DFT results

crystal, system, functional, remark, net s spin on the atom (in its PAW sphere) [electrons], net p spin on the atom (in its PAW sphere) [electrons]
amorphous gallium zinc oxide with an atomic Ga:Zn ratio of 1:1, "O atom (neighbours Ga at 1.90 Å (which has 4 O), Ga at 1.96 Å (4 O), Zn at 1.99 Å (3 O), Zn at 2.19 Å (4 O); 2.9 Å from the defect) at an O vacancy with one H 2.5 Å away (charge 0; as H on metal; the missing O was bonded to 1 Ga and 2 Zn; the metals nearest to the vacant site are Ga at 1.6 Å, Zn at 1.7 Å, Zn at 2.3 Å, Ga at 3.2 Å and Ga at 3.4 Å)", r2SCAN, a learned potential made the glass; this form is never the stable one in HSE06, 0.004, 0.043